DFT results

At the PBE0@PBE level, the neutral V<sub>O</sub> defect (site 5 of 6) in ordered Hf<sub>0.75</sub>Zr<sub>0.25</sub>O<sub>2</sub> (Amm2, #38) (24-atom cell) shows a computed largest eigenvalue gap in the neighborhood of the Fermi level of 3.599 eV and a computed electronic gap between occupied and empty levels of 3.006 eV. According to PBE0@PBE, a (010) slab of Al<sub>3</sub>BP<sub>4</sub> (Cm, #8) (7.4 Å film) has a computed smallest direct gap of 3.045 eV. According to PW91, the (100) surface of Ga5P4As (Imm2) (5.9 Å film) has an electron affinity of 4.9 eV. According to DFT (r2SCAN), the neutral V<sub>Sn</sub> defect (site 2 of 6) in AuCuSn<sub>2</sub> (P3m1, #156) (36-atom cell) has a near-Fermi-level density of states (DOS, window half-width ≈ 0.4 eV) of 0.345 states/eV per atom. At the DFT-PBE level, a (110) slab of NiAgCu<sub>2</sub>Al<sub>2</sub> (P4mm, #99) (8.6 Å film) shows an average nearest-neighbor distance of 2.522 Å, a slab thickness between the outermost nuclei of 6.832 Å and a min. internuclear distance of 2.417 Å. At the DFT-PBE level, the neutral Zn<sub>Pd</sub> defect (site 1 of 2) in Pd<sub>2</sub>Zn (Pnma, #62) (24-atom cell) shows a mean outward NN displacement Δr around the defect of -0.013 Å and a largest atomic shift in the host crystal of 0.146 Å. At the DFT-PBEsol level, Cd<sub>2</sub>HfSnO<sub>6</sub> (R3, #146) shows a density of 8.203 g/cc, an average nearest-neighbor distance of 2.084 Å, an a-axis length of 5.527 Å, a c-axis lattice parameter of 14.19 Å and an average distance d<sub>avg</sub> from Cd to the 3 nearest atoms of 2.208 Å. According to DFT (r2SCAN), TaNbGeSe (P1) (remark: doubtful: it includes the strain energy of another functional's geometry) has a mixing energy relative to Nb<sub>2</sub>GeSe and Ta<sub>2</sub>GeSe in the Imm2 structure of -1.963 meV/atom. At the hybrid DFT (HSE06) level, the Pb<sub>In</sub> defect in InScO<sub>3</sub> (R3c, #161) (1 in 8) (remark: doubtful) shows a computed largest eigenvalue gap in the neighborhood of the Fermi level of 1.563 eV. According to DFT-PBE, cristobalite SiO<sub>2</sub> (P4<sub>1</sub>2<sub>1</sub>2, #92) has a computed band-gap energy of 5.5 eV. Experiment gives SiO2 (phase not stated) a band gap of 9.0 eV (indirect). According to DFT-PBE, a (001) slab of MnP-type PdSi (Pnma, #62) (12.2 Å film) has an E<sub>vac</sub> − E<sub>F</sub> of 4.5 eV. At the WC level, β-MoB (Cmcm) (remark: doubtful: it includes the strain energy of another functional's geometry) shows a formation energy per atom of -0.5 eV per atom. Experimentally, MoB (phase not stated) has a formation enthalpy of -21 kcal/mol (298 K).